Simulation summary

| crystal | symmetry | case | functional | remark | result |
|---|---|---|---|---|---|
| Zr3Ta3In4 | Amm2, No. 38 | - | vdW-DF-cx | doubtful: it includes the strain energy of another functional's geometry | formation energy 0.15 eV per atom |
| TaMoS4 | - | sheet | PBE+SOC | - | DOS within ~0.2 eV of EF 0.451 states/eV per atom |
| AlSc2N3 | P-3m1, No. 164 | - | DFT-LDA | without LO-TO splitting | maximum zone-center phonon frequency (no LO-TO splitting) 712 cm-1 |
| BiTaF8 | Cmmm, No. 65 | at 1.5 GPa | optB86b-vdW | - | computed Eg 3.00 eV |